Calculations on an atomically thin sheet of PtZrSn2S8 with HSE03 (remark: doubtful: it includes the strain energy of another functional's geometry) yield an enthalpy of mixing from the two-dimensional end members SnPtS4 and SnZrS4 of the same structure type of 29.36 meV/atom. With r2SCAN+D3(BJ), we obtain for P on the S site in HfSTe (space group P3m1, No. 156) (1 in 9) a density of states N(E) averaged over approximately E_F ± 0.4 eV of 0.117 states/eV per atom.